Calculated properties

C12H20CuN10O6 in P-1 / HSE06 / sizes of the largest moments within atomic spheres (Cu): 0.74 μB